First-principles data

| compound | symmetry | method | bulk modulus [GPa] |
|---|---|---|---|
| In₄GaP₄Sb | Imm2, no. 44 | PBEsol | 63 |
| Li6NCl3 | P-3m1 | PBEsol | 39 |
| NaAcPb₂S₄ | I4/mmm, no. 139 | PBEsol | 54 |
| Co₃Ni₅Cu₂ | P3m1, no. 156 | EAM (force field) | 156 |
| Co4AgAl5 | P4/mmm | PBEsol | 164 |
| Lu₅ScIrO₁₂ | P1, no. 1 | PBEsol | 161 |
| RhPoBr | C2/m, no. 12 | BEEF-vdW | 17 |
| Ti₂PtSi₂ | P4/mbm, no. 127 | PET-MAD-S 1.6 (machine-learned potential) | 155 |
| HgAsP | R3m, no. 160 | r2SCAN | 24 |
| AlGaTe₅ | I-4, no. 82 | PBEsol+D3(BJ) | 36 |
| Ni6Ag2CoCu3Sn4 | Cm | PET-OMat-S (machine-learned potential) | 131 |
| CaMgIn | P-62m, no. 189 | PET-OMAD-S (machine-learned potential) | 36 |